DFT (r2SCAN) run on Y2ZnO4 in C2/m, self-trapped hole finished: energy gain upon self-trapping = 0.57 eV, Et − Ev = 1.95 eV, energy cost of the lattice distortion = 1.38 eV
DFT (r2SCAN) run on BCu2InSe4 in No. 82, hole trapped by its own lattice distortion (remark: no self-trapped carrier was found) finished: energy gain upon self-trapping = 0.00 eV
DFT (r2SCAN) run on rutile hafnium(IV) oxide, hole trapped by its own lattice distortion finished: energy gain upon self-trapping = 0.31 eV, Et − Ev = 1.48 eV, energy cost of the lattice distortion = 1.17 eV, activation energy for hopping = 0.18 eV
DFT (r2SCAN) run on Lu3Ga5O12 in Ia-3d, self-trapped hole finished: energy gain upon self-trapping = 0.48 eV, Et − Ev = 1.89 eV, energy cost of the lattice distortion = 1.41 eV
DFT (r2SCAN) run on cadmium beryllium sulfide Cd4BeS5 in No. 82, hole trapped by its own lattice distortion (remark: no self-trapped carrier was found) finished: energy gain upon self-trapping = 0.00 eV
DFT (r2SCAN) run on InGa7O12 in P-1, self-trapped hole finished: energy gain upon self-trapping = 0.78 eV, Et − Ev = 1.99 eV, energy cost of the lattice distortion = 1.21 eV
r2SCAN+rVV10 run on C7H7LiO4 in No. 14, excess electron self-trapped as a small polaron (remark: the carrier may be free) finished: energy gain upon self-trapping = 0.39 eV, level position below the CBM = 0.96 eV, energy cost of the lattice distortion = 0.57 eV, activation energy for hopping = 0.39 eV
DFT (r2SCAN) run on Li3NbO4 in I-43m, self-trapped hole finished: energy gain upon self-trapping = 0.74 eV, Et − Ev = 1.85 eV, energy cost of the lattice distortion = 1.11 eV, activation energy for hopping = 0.35 eV
r2SCAN+rVV10 run on Cu3TaTe4 in P-43m, self-trapped electron (remark: no self-trapped carrier was found) finished: energy gain upon self-trapping = 0.00 eV
r2SCAN+rVV10 run on CuGeLa3Se7 in No. 173, excess electron self-trapped as a small polaron (remark: no self-trapped carrier was found) finished: energy gain upon self-trapping = 0.00 eV
DFT (r2SCAN) run on lithium thallium oxide Li5TlO4 in No. 137, hole trapped by its own lattice distortion finished: energy gain upon self-trapping = 0.46 eV, Et − Ev = 1.73 eV, energy cost of the lattice distortion = 1.27 eV
DFT (r2SCAN) run on Ca3HfZr2N6 in C2/m, self-trapped electron (remark: no self-trapped carrier was found) finished: energy gain upon self-trapping = 0.00 eV